Relaxed structures from a DFT study of these cases:
- an As vacancy with added NH near the interface of Al2O3 on cation-terminated In0.5Ga0.5As(001)
- an As vacancy near the interface of Al2O3 on cation-terminated In0.5Ga0.5As(001)

They can include metastable forms and reference structures, such as a clean host or a free molecule. Learned potentials proposed many of the starting structures, and made any amorphous part.

A periodic cell (Al58As47Ga28H3In28NO98, charge -1), relaxed in r2SCAN:
263
Lattice="11.849 0 0 0 11.7451 0 0.4268 0.5867 31.418" pbc="T T T"
In 6.534 5.629 0.025
In 0.477 0.119 0.06
Ga 9.107 3.14 0.103
O 7.876 10.587 0.133
Ga 2.673 3.327 0.257
In 11.446 6.593 0.275
In 6.141 0.063 0.462
Ga 2.913 9.176 0.85
Ga 8.981 9.272 0.852
As 4.382 4.76 1.525
As 7.648 1.824 1.655
As 10.252 4.721 1.669
As 1.674 1.684 1.831
As 1.547 7.485 1.831
As 7.526 7.479 1.75
As 10.547 10.791 1.881
As 4.417 10.643 2.005
In 11.89 3.231 3.141
In 5.92 3.279 3.088
Ga 9.017 0.378 3.228
Ga 3.094 6.101 3.202
Ga 8.874 6.09 3.254
In 5.99 8.977 3.297
In 0.074 9.128 3.325
Ga 2.998 0.36 3.403
As 1.669 4.666 4.646
As 7.621 10.566 4.628
As 4.448 1.815 4.723
As 10.291 1.858 4.722
As 7.506 4.651 4.7
As 4.316 7.611 4.739
As 10.281 7.592 4.681
As 1.67 10.566 4.8
In 11.914 6.151 6.149
Ga 8.938 9.098 6.142
In 6.018 0.264 6.155
In 11.87 0.33 6.18
Ga 3.019 3.24 6.164
Ga 8.902 3.25 6.2
In 5.95 6.15 6.187
Ga 3.003 9.097 6.247
As 1.645 1.79 7.628
As 10.284 4.714 7.64
As 7.548 7.659 7.614
As 4.391 10.576 7.647
As 10.275 10.576 7.62
As 7.564 1.761 7.658
As 4.353 4.69 7.653
As 1.614 7.632 7.668
Ga 3.002 0.309 9.091
Ga 8.931 0.293 9.121
In 5.958 3.232 9.136
In 11.879 3.236 9.124
Ga 2.979 6.144 9.115
Ga 8.905 6.195 9.094
In 5.956 9.095 9.139
In 11.855 9.127 9.13
As 4.361 1.748 10.58
As 10.293 1.757 10.592
As 1.612 4.712 10.592
As 7.536 4.748 10.581
As 4.349 7.593 10.566
As 10.255 7.64 10.574
As 1.594 10.643 10.559
As 7.551 10.582 10.577
Ga 2.933 9.087 11.935
Ga 2.981 3.209 12.031
Ga 8.936 3.282 12.022
In 5.998 0.327 12.079
In 5.917 6.158 12.137
In 11.847 6.185 12.074
Ga 8.882 9.1 12.05
In 11.885 0.341 12.151
As 4.316 10.517 13.359
As 7.585 1.865 13.503
As 4.271 4.655 13.549
As 10.291 4.69 13.546
As 1.563 7.735 13.471
As 10.251 10.545 13.51
As 1.601 1.896 13.604
As 7.553 7.631 13.562
Ga 2.959 11.96 14.795
Ga 8.998 0.397 14.927
Ga 2.66 6.036 14.89
In 5.887 9.146 14.926
In 5.902 3.219 15.038
Ga 8.99 6.177 15.056
In 11.661 8.951 15.064
In 12.033 3.579 15.217
N 1.261 5.275 15.913
As 1.549 10.561 16.242
As 4.584 1.298 16.279
As 4.351 7.447 16.296
As 7.463 10.774 16.298
As 10.466 1.727 16.512
As 7.629 4.552 16.506
As 10.37 7.389 16.715
H 3.005 4.11 17.314
Ga 8.76 9.068 17.418
Ga 2.881 8.949 17.5
In 6.361 6.465 17.709
Ga 3.344 2.615 17.766
In 1.768 5.566 17.921
In 0.464 0.416 18.004
Ga 8.887 2.854 18.019
O 1.577 7.668 18.157
O 7.337 8.165 18.344
In 6.167 12.07 18.306
O 1.726 2.039 18.582
O 7.897 1.489 18.946
O 4.606 3.171 19.033
O 3.125 9.906 18.991
H 9.568 3.765 19.076
O 8.787 10.119 19.1
O 3.443 5.855 19.445
O 4.394 0.665 19.611
O 0.894 4.593 19.636
Al 0.946 8.25 19.653
Al 7.29 9.269 19.732
O 5.877 10.3 19.743
Al 4.744 4.722 19.787
O 6.125 5.828 19.76
O 11.363 9.216 19.818
O 11.711 11.676 19.947
Al 1.269 2.901 20.043
Al 10.202 10.619 20.095
Al 4.137 10.725 20.108
Al 4.494 2.16 20.627
O 11.891 7.025 20.639
Al 8.088 1.445 20.757
O 11.575 2.485 20.791
O 2.305 8.229 20.838
Al 3.197 6.754 20.931
O 6.36 2.143 20.97
O 9.66 0.507 21.099
O 2.712 2.894 21.072
Al 0.545 5.467 21.129
O 7.269 8.186 21.186
Al 6.286 6.685 21.325
O 4.864 4 21.412
Al 10.958 8.386 21.438
O 8.638 3.078 21.516
O 9.588 9.639 21.502
Al 11.513 0.798 21.58
O 3.263 10.565 21.761
Al 10.377 3.251 21.904
Al 6.803 3.653 21.942
O 2.21 5.597 21.9
O 4.626 6.9 21.927
O 7.444 11.887 21.944
O 11.029 4.898 22.126
O 4.387 1.128 22.213
O 7.018 5.423 22.344
Al 2.207 9.205 22.339
O 1.327 0.899 22.365
Al 3.156 4.048 22.42
O 9.881 7.398 22.487
Al 8.48 8.578 22.532
O 0.389 9.078 22.507
Al 6.078 1.045 22.629
Al 9.07 11.442 22.788
Al 2.932 12.024 22.832
O 10.945 11.453 23.031
O 11.093 2.341 23.244
O 6.599 2.677 23.396
Al 10.358 5.99 23.412
O 1.678 3.734 23.585
O 2.911 8.075 23.558
O 4.213 4.749 23.69
O 8.586 9.961 23.725
Al 1.114 2.041 23.766
Al 3.845 6.547 23.78
Al 11.903 10.252 23.818
O 8.922 1.143 23.942
O 7.615 7.685 23.856
Al 7.38 5.969 24.018
O 1.887 10.352 24.024
O 9.039 5.16 24.211
O 2.854 1.273 24.35
O 11.798 6.338 24.398
O 6.256 12.177 24.394
Al 7.423 1.742 24.611
Al 1.234 5.087 24.704
O 5.293 6.798 24.737
Al 10.386 1.669 24.877
Al 2.459 8.966 25.027
Al 8.208 8.929 25.128
O 12.158 1.431 25.217
Al 5.107 4.677 25.23
O 6.875 4.801 25.239
O 2.668 5.941 25.227
O 11.082 9.558 25.216
O 6.393 9.535 25.416
O 9.511 7.571 25.561
Al 8.606 4.131 25.7
Al 11.446 7.762 25.67
O 10.299 3.348 25.771
Al 3.745 1.471 25.872
Al 5.435 8.144 25.889
Al 6.129 11.216 25.872
O 4.679 3.04 25.956
O 7.892 2.515 26.071
O 1.296 8.309 26.153
O 3.768 8.761 26.171
O 9.805 0.494 26.278
O 1.085 4.298 26.294
O 4.625 11.817 26.546
O 8.637 9.701 26.71
Al 10.336 10.5 26.686
Al 0.791 1.046 26.834
O 4.579 5.367 26.897
Al 2.665 5.112 27
O 11.194 6.571 27.034
O 2.444 1.5 27.116
Al 11.471 3.664 27.082
Al 9.428 6.651 27.057
O 6.622 7.465 27.077
O 12.148 11.171 27.054
O 8.787 5.034 27.246
O 6.995 12.052 27.219
Al 8.514 1.269 27.369
Al 2.639 8.111 27.555
Al 4.901 3.669 27.722
O 11.597 2.068 27.862
O 1.963 6.466 27.956
Al 7.671 8.831 28.041
Al 5.643 6.332 28.119
O 3.147 3.823 28.198
O 10.862 9.452 28.21
Al 12.157 6.214 28.438
O 4.207 7.577 28.37
O 6.1 9.702 28.448
Al 5.45 12.123 28.355
O 4.952 2.106 28.471
O 8.867 2.665 28.536
O 6.32 4.612 28.454
O 8.906 7.455 28.472
Al 0.399 10.422 28.617
Al 8.064 4.217 28.712
O 11.794 4.502 28.674
O 1.998 9.53 28.662
Al 3.117 1.969 28.754
O 9.264 12.05 28.832
O 3.745 11.911 29.143
Al 10.583 1.427 29.22
Al 5.217 8.563 29.425
Al 10.029 8.476 29.463
O 8.475 9.499 29.523
O 6.198 7.103 29.744
O 11.477 7.189 29.673
Al 3.053 10.478 29.749
O 11.779 11.782 29.71
Al 8.094 11.156 29.789
O 6.54 12.031 29.833
O 1.751 2.144 29.91
Al 0.665 3.546 30.02
O 8.349 4.75 30.428
O 10.918 2.688 30.566
O 4.196 9.377 30.577
H 4.135 3.262 30.7
O 1.506 4.671 31.063
O 10.472 8.8 31.189
O 2.147 10.78 31.225

A periodic cell (Al58As47Ga28H3In28NO98, charge -1), relaxed in r2SCAN:
263
Lattice="11.849 0 0 0 11.7451 0 0.4268 0.5867 31.418" pbc="T T T"
In 6.516 5.639 0.018
In 0.46 0.132 0.054
Ga 9.092 3.148 0.096
O 7.881 10.61 0.119
Ga 2.657 3.323 0.244
In 11.435 6.608 0.269
In 6.14 0.073 0.458
Ga 8.974 9.286 0.843
Ga 2.904 9.183 0.852
As 4.389 4.74 1.531
As 7.661 1.819 1.668
As 10.266 4.715 1.667
As 1.687 1.675 1.833
As 1.556 7.473 1.834
As 7.539 7.476 1.753
As 10.555 10.783 1.888
As 4.433 10.629 2.009
In 0.062 3.225 3.149
In 5.94 3.273 3.102
Ga 9.036 0.367 3.244
Ga 3.116 6.085 3.21
Ga 8.896 6.083 3.257
In 6.011 8.969 3.309
In 0.091 9.121 3.332
Ga 3.02 0.348 3.407
As 4.483 1.79 4.737
As 10.33 1.833 4.741
As 1.712 4.634 4.668
As 7.544 4.632 4.715
As 10.314 7.573 4.696
As 7.655 10.542 4.654
As 4.355 7.583 4.758
As 1.705 10.542 4.812
In 6.056 0.244 6.179
In 11.915 0.305 6.204
Ga 3.067 3.2 6.2
Ga 8.946 3.226 6.218
In 0.118 6.136 6.156
In 6 6.129 6.213
Ga 8.98 9.072 6.171
Ga 3.042 9.067 6.262
As 10.361 4.676 7.646
As 1.71 1.726 7.676
As 7.619 1.728 7.685
As 4.416 4.653 7.685
As 1.666 7.601 7.699
As 7.612 7.618 7.657
As 4.441 10.535 7.669
As 10.337 10.538 7.654
In 11.955 3.204 9.145
Ga 3.04 6.105 9.142
Ga 9.01 6.15 9.114
Ga 3.06 0.223 9.16
Ga 8.998 0.262 9.15
In 6.024 3.195 9.181
In 6.009 9.063 9.167
In 11.921 9.096 9.18
As 4.416 1.698 10.615
As 10.392 1.714 10.62
As 1.687 4.67 10.632
As 7.675 4.687 10.599
As 4.404 7.554 10.601
As 10.364 7.57 10.633
As 7.628 10.533 10.602
As 1.669 10.541 10.675
In 6.066 0.276 12.094
Ga 3.018 3.135 12.08
Ga 9.087 3.246 12.083
In 6.064 6.144 12.076
Ga 2.986 8.938 12.095
Ga 8.977 9.047 12.064
In 11.991 0.34 12.213
In 11.968 6.129 12.169
As 4.532 4.527 13.444
As 4.369 10.483 13.388
As 7.721 1.78 13.493
As 10.367 10.47 13.514
As 7.617 7.614 13.578
As 1.624 1.932 13.728
As 10.459 4.624 13.677
As 1.749 7.454 13.738
Ga 3.038 11.965 14.813
Ga 9.079 0.293 14.924
In 5.927 9.111 14.948
In 6.076 3.126 15.03
Ga 9.011 6.109 15.03
Ga 3.255 5.739 15.101
In 11.848 8.966 15.086
In 0.264 3.605 15.634
As 4.582 1.392 16.309
As 1.676 10.564 16.311
As 7.394 10.851 16.273
N 2.485 4.423 16.368
As 4.488 7.438 16.408
As 10.486 1.59 16.532
As 7.71 4.545 16.53
As 10.228 7.578 16.641
H 2.261 5.063 17.141
Ga 3.198 2.928 17.468
Ga 8.672 9.233 17.459
Ga 2.826 8.786 17.567
In 11.932 5.726 17.765
In 6.481 6.458 17.791
In 0.537 0.438 18.043
Ga 8.948 2.804 17.994
O 1.368 7.655 18.113
In 6.1 0.413 18.322
O 1.636 2.264 18.414
O 7.358 8.223 18.409
O 7.878 1.525 18.922
O 4.375 3.339 18.886
H 9.684 3.733 19.008
O 3.177 9.807 19.001
O 8.743 10.232 19.117
O 3.493 6.044 19.445
O 4.289 0.708 19.578
Al 0.867 8.275 19.649
O 0.725 4.722 19.653
Al 4.66 4.833 19.732
O 5.863 10.402 19.749
O 6.166 5.805 19.791
O 11.303 9.283 19.824
Al 7.264 9.353 19.782
Al 1.185 3.043 19.944
O 11.711 11.737 19.968
Al 10.176 10.704 20.108
Al 4.096 10.758 20.094
Al 4.368 2.247 20.528
O 11.765 7.077 20.626
Al 8.045 1.505 20.733
O 11.531 2.545 20.753
O 6.289 2.204 20.877
Al 3.158 6.834 20.911
O 2.196 8.274 20.853
O 2.61 2.97 21.003
O 9.625 0.563 21.087
Al 0.49 5.551 21.17
O 7.203 8.245 21.209
O 4.783 4.035 21.335
Al 6.23 6.729 21.332
Al 10.884 8.453 21.444
O 8.589 3.139 21.467
O 9.51 9.703 21.499
Al 11.477 0.884 21.592
O 3.217 10.608 21.753
Al 10.333 3.312 21.87
Al 6.723 3.714 21.872
O 2.163 5.67 21.898
O 4.58 6.974 21.946
O 7.391 11.959 21.914
O 4.313 1.218 22.153
O 10.969 4.957 22.154
Al 2.14 9.256 22.346
O 1.288 0.946 22.361
Al 3.095 4.103 22.369
O 6.947 5.466 22.354
O 9.82 7.46 22.503
Al 8.416 8.627 22.549
O 0.318 9.125 22.513
Al 6.004 1.115 22.566
Al 9.018 11.489 22.772
Al 2.896 12.086 22.796
O 10.892 11.502 23.035
O 11.049 2.365 23.197
O 6.543 2.726 23.327
Al 10.293 6.049 23.433
O 1.632 3.778 23.561
O 4.17 4.784 23.646
O 2.856 8.114 23.556
Al 3.81 6.59 23.742
O 8.526 10.016 23.731
Al 1.083 2.086 23.752
Al 11.848 10.297 23.823
O 8.866 1.195 23.913
O 7.566 7.727 23.875
Al 7.301 6.009 24.03
O 1.828 10.379 24.028
O 8.974 5.212 24.223
O 2.819 1.305 24.333
O 6.184 0.49 24.353
O 11.757 6.384 24.398
Al 7.359 1.799 24.558
Al 1.195 5.127 24.689
O 5.254 6.823 24.725
Al 10.339 1.698 24.844
Al 2.413 8.998 25.027
Al 8.168 8.97 25.134
O 12.115 1.477 25.196
Al 5.04 4.71 25.206
O 6.811 4.819 25.236
O 2.639 5.962 25.216
O 11.036 9.593 25.22
O 6.35 9.576 25.414
O 9.477 7.606 25.56
Al 8.551 4.16 25.688
Al 11.407 7.799 25.674
O 10.251 3.375 25.75
Al 6.084 11.266 25.834
Al 3.706 1.497 25.854
O 4.625 3.072 25.936
Al 5.398 8.175 25.877
O 7.838 2.538 26.037
O 9.765 0.521 26.245
O 1.257 8.339 26.161
O 3.729 8.783 26.166
O 1.043 4.327 26.275
O 4.585 11.845 26.529
O 8.601 9.73 26.717
Al 10.296 10.533 26.684
Al 0.752 1.076 26.809
O 4.538 5.393 26.89
Al 2.627 5.133 26.986
O 11.155 6.591 27.029
Al 9.39 6.671 27.048
O 12.106 11.204 27.046
O 2.406 1.518 27.101
Al 11.429 3.688 27.061
O 6.584 7.494 27.068
O 8.744 5.056 27.238
O 6.956 12.075 27.196
Al 8.474 1.295 27.335
Al 2.608 8.131 27.55
Al 4.864 3.693 27.704
O 11.561 2.092 27.845
O 1.931 6.485 27.948
Al 7.642 8.853 28.043
Al 5.607 6.353 28.108
O 3.108 3.839 28.185
O 10.838 9.468 28.201
Al 5.427 12.144 28.343
O 6.282 4.634 28.447
Al 12.125 6.23 28.426
O 4.176 7.601 28.369
O 4.921 2.126 28.45
O 8.817 2.68 28.511
O 8.875 7.474 28.468
O 6.079 9.725 28.464
Al 12.222 10.443 28.602
Al 3.087 1.983 28.736
Al 8.024 4.233 28.703
O 11.766 4.517 28.662
O 1.971 9.555 28.66
O 9.243 12.064 28.797
O 3.724 11.927 29.136
Al 10.561 1.435 29.203
Al 5.192 8.579 29.425
Al 10.008 8.49 29.455
O 8.457 9.517 29.523
O 6.168 7.116 29.742
O 11.451 7.197 29.669
Al 3.031 10.496 29.748
O 11.754 11.796 29.706
Al 8.079 11.177 29.774
O 6.528 12.059 29.825
O 1.726 2.153 29.901
Al 0.643 3.557 30.002
O 8.325 4.754 30.424
O 10.893 2.699 30.549
O 4.172 9.392 30.576
H 4.122 3.278 30.681
O 1.488 4.668 31.061
O 10.463 8.816 31.18
O 2.137 10.795 31.234

A periodic cell (Al58As47Ga28H3In28NO98, charge +1), relaxed in r2SCAN:
263
Lattice="11.849 0 0 0 11.7451 0 0.4268 0.5867 31.418" pbc="T T T"
In 6.524 5.645 0.014
In 0.481 0.119 0.059
Ga 9.098 3.149 0.101
O 7.893 10.603 0.142
Ga 2.673 3.326 0.249
In 11.442 6.605 0.273
In 6.146 0.063 0.476
Ga 2.914 9.164 0.843
Ga 8.99 9.28 0.86
As 4.399 4.744 1.525
As 7.666 1.816 1.666
As 10.27 4.715 1.666
As 1.701 1.67 1.829
As 1.561 7.465 1.832
As 7.547 7.47 1.75
As 10.57 10.783 1.89
As 4.43 10.617 2.005
In 0.066 3.218 3.126
In 5.941 3.269 3.086
Ga 9.043 0.367 3.23
Ga 3.118 6.081 3.197
Ga 8.898 6.074 3.249
In 6.012 8.96 3.291
In 0.099 9.113 3.322
Ga 3.024 0.34 3.399
As 1.709 4.629 4.648
As 7.658 10.535 4.63
As 4.484 1.788 4.726
As 10.332 1.837 4.725
As 7.542 4.625 4.704
As 4.353 7.582 4.744
As 10.315 7.569 4.685
As 1.706 10.538 4.804
In 6.062 0.235 6.142
In 0.112 6.122 6.128
Ga 8.977 9.068 6.142
In 11.909 0.303 6.171
Ga 3.061 3.202 6.166
Ga 8.945 3.224 6.193
In 5.994 6.125 6.182
Ga 3.046 9.066 6.238
As 1.696 1.737 7.645
As 10.345 4.678 7.634
As 7.6 7.618 7.631
As 4.447 10.537 7.646
As 10.326 10.542 7.628
As 7.622 1.716 7.658
As 4.411 4.651 7.659
As 1.669 7.586 7.667
Ga 3.064 0.25 9.088
Ga 8.987 0.253 9.119
In 6.023 3.186 9.121
In 11.93 3.195 9.111
Ga 3.04 6.103 9.102
Ga 8.979 6.151 9.081
In 6.005 9.058 9.134
In 11.912 9.081 9.108
As 4.424 1.703 10.581
As 10.366 1.711 10.61
As 1.677 4.663 10.593
As 7.64 4.675 10.577
As 4.411 7.537 10.581
As 10.331 7.592 10.581
As 1.68 10.546 10.571
As 7.611 10.535 10.588
Ga 3.053 3.169 12.008
Ga 9.019 3.223 12.045
Ga 2.997 8.991 11.978
Ga 8.957 9.052 12.031
In 6.056 0.284 12.066
In 11.989 0.278 12.105
In 6.03 6.102 12.078
In 11.933 6.138 12.059
As 4.378 10.46 13.367
As 7.631 1.824 13.525
As 4.399 4.592 13.517
As 7.643 7.557 13.546
As 10.362 10.49 13.474
As 1.72 1.814 13.601
As 10.388 4.673 13.59
As 1.616 7.629 13.577
Ga 9.099 0.344 14.84
Ga 3.038 11.869 14.831
Ga 2.936 6.015 14.882
In 5.942 9.039 14.865
In 5.996 3.215 15.081
Ga 9.051 6.145 15.076
In 11.704 8.931 15.105
In 0.214 3.375 15.155
N 1.863 4.777 16.104
As 7.652 10.6 16.139
H 2.555 4.028 16.232
As 4.685 1.245 16.305
As 1.561 10.57 16.297
As 4.418 7.43 16.354
As 10.453 1.679 16.515
As 7.692 4.566 16.546
As 10.437 7.319 16.754
Ga 2.912 8.954 17.497
Ga 8.842 9.009 17.504
In 6.435 6.471 17.765
In 0.376 0.406 18.045
Ga 8.943 2.893 18.032
In 1.75 5.64 18.05
O 1.534 7.707 18.134
In 6.526 11.93 18.073
Ga 3.466 1.862 18.188
O 7.341 8.218 18.397
O 1.649 2.066 18.57
O 7.943 1.524 18.933
O 4.391 3.259 18.991
O 3.309 9.878 18.956
H 9.675 3.774 19.072
O 8.758 10.209 19.075
O 3.386 5.917 19.445
O 4.046 0.807 19.648
O 0.838 4.62 19.648
Al 0.864 8.267 19.639
O 5.932 10.544 19.705
Al 4.671 4.758 19.785
O 6.072 5.843 19.768
O 11.299 9.249 19.784
Al 7.271 9.362 19.769
O 11.684 11.703 19.996
Al 1.216 2.924 20.06
Al 10.164 10.675 20.127
Al 4.133 10.825 20.104
O 11.82 7.042 20.606
Al 4.425 2.253 20.729
Al 8.034 1.475 20.762
O 11.516 2.524 20.782
O 2.235 8.279 20.798
O 6.3 2.188 20.926
Al 3.132 6.81 20.953
O 9.609 0.536 21.109
O 2.637 2.939 21.115
Al 0.471 5.497 21.155
O 7.177 8.256 21.193
Al 6.232 6.723 21.336
O 4.794 4.03 21.407
Al 10.896 8.409 21.427
O 8.585 3.11 21.502
O 9.515 9.64 21.461
Al 11.461 0.857 21.637
O 3.245 10.589 21.734
Al 10.322 3.284 21.913
Al 6.775 3.684 21.94
O 2.141 5.641 21.892
O 4.572 6.926 21.913
O 7.396 11.926 21.947
O 10.963 4.931 22.145
O 4.359 1.125 22.216
O 6.957 5.457 22.347
Al 2.162 9.243 22.319
O 1.293 0.925 22.374
Al 3.068 4.107 22.452
O 9.83 7.425 22.476
Al 8.43 8.61 22.537
O 0.339 9.109 22.476
Al 6.038 1.055 22.666
Al 9.017 11.495 22.817
Al 2.886 12.023 22.848
O 10.89 11.465 23.029
O 11.055 2.328 23.213
O 6.55 2.694 23.382
Al 10.289 6.035 23.443
O 2.864 8.096 23.527
O 1.617 3.775 23.6
O 4.167 4.775 23.695
O 8.554 9.995 23.718
Al 1.098 2.065 23.783
Al 3.807 6.578 23.821
Al 11.859 10.269 23.808
O 8.876 1.196 23.944
O 7.589 7.717 23.854
Al 7.281 6.014 24.044
O 1.86 10.379 23.98
O 8.967 5.195 24.214
O 6.227 0.458 24.41
O 2.826 1.294 24.352
O 11.755 6.373 24.395
Al 7.377 1.784 24.63
Al 1.184 5.131 24.727
O 5.298 6.841 24.704
Al 10.349 1.698 24.891
Al 2.431 8.992 25.007
Al 8.187 8.957 25.132
O 12.124 1.462 25.217
Al 5.067 4.631 25.23
O 6.821 4.798 25.236
O 2.63 5.984 25.223
O 11.053 9.583 25.209
O 6.379 9.56 25.411
O 9.489 7.591 25.552
Al 8.57 4.162 25.701
Al 11.418 7.794 25.677
O 10.276 3.384 25.756
Al 3.715 1.461 25.887
Al 5.421 8.171 25.89
Al 6.108 11.231 25.89
O 4.656 3.02 25.956
O 7.866 2.546 26.083
O 1.271 8.341 26.137
O 3.745 8.777 26.137
O 9.773 0.52 26.268
O 1.061 4.325 26.303
O 4.595 11.811 26.552
O 8.62 9.725 26.71
Al 10.313 10.527 26.693
Al 0.761 1.069 26.837
O 4.552 5.365 26.871
Al 2.643 5.126 27.014
O 11.173 6.59 27.03
O 12.117 11.192 27.046
O 2.416 1.505 27.124
Al 11.44 3.689 27.089
Al 9.405 6.672 27.055
O 6.616 7.474 27.057
O 8.76 5.057 27.245
O 6.971 12.078 27.224
Al 8.492 1.291 27.38
Al 2.621 8.131 27.537
Al 4.881 3.673 27.729
O 11.567 2.089 27.858
O 1.942 6.49 27.949
Al 7.659 8.85 28.044
Al 5.631 6.34 28.097
O 3.129 3.832 28.199
O 10.847 9.464 28.203
O 4.201 7.592 28.328
O 6.297 4.623 28.443
Al 12.137 6.233 28.436
O 6.081 9.714 28.43
Al 5.437 12.128 28.376
O 4.933 2.11 28.474
O 8.845 2.684 28.538
O 8.889 7.476 28.47
O 1.986 9.546 28.645
Al 12.234 10.435 28.608
Al 8.042 4.233 28.715
O 11.779 4.52 28.68
Al 3.099 1.972 28.763
O 9.258 12.065 28.826
Al 10.578 1.436 29.228
O 3.731 11.919 29.155
Al 5.201 8.569 29.406
Al 10.018 8.491 29.464
O 8.46 9.515 29.525
O 6.179 7.109 29.727
O 11.462 7.204 29.672
Al 3.037 10.48 29.747
O 11.774 11.792 29.706
Al 8.098 11.172 29.801
O 6.537 12.034 29.845
O 1.733 2.154 29.913
Al 0.652 3.56 30.026
O 8.333 4.76 30.431
O 10.906 2.7 30.567
O 4.179 9.371 30.562
H 4.131 3.27 30.684
O 1.504 4.674 31.073
O 10.472 8.815 31.187
O 2.138 10.769 31.23
